HSE gives Rh2Pt2Cu3 (space group C2/m) an average volume per atom of 13.5 Å³ per atom.

PET-MAD-S 1.6 (machine-learned potential) predicts that Ba₄SnCl₁₀ (space group No. 87) has an average volume per atom of 31.7 Å³ per atom.